According to rev-vdW-DF2, Nb_6 cluster on monolayer MoS<sub>2</sub> (most stable structure located, not reacted with the substrate) (remark: the same calculation in r2SCAN+rVV10 missed its lab check; the program warned about an electronic state) has a mean adsorption energy per atom relative to free atoms (positive = exothermic) of 5.29 eV.
According to HSE06+D3(BJ)//r2SCAN+rVV10, Co_2 cluster on Si(111):H with each top-layer Si atom bonded to one H (best structure found, including reacted configurations) (remark: the same calculation in r2SCAN+rVV10 missed its lab check; it reacts with the surface, and a lower structure may well be missing) has a mean adsorption energy per atom relative to free atoms (positive = exothermic) of 1.90 eV.